First-principles data

Pt2 Rh5 (No. 12), pair: Pt Rh; a learned potential, in random cells that it relaxed and DFT didn't; ordering energy by a learned potential, in cells that it relaxed and DFT didn't: 7 meV per atom
Al2 Ga4 O9 (No. 165), pair: Al Ga; a learned potential, in random cells that it relaxed and DFT didn't; ordering energy by a learned potential, in cells that it relaxed and DFT didn't: 2 meV per atom